Simulation summary

Formula; System; Method; Ionization energy [eV]
P1 S3 Sn1; isolated sheet; optB86b-vdW; 5.95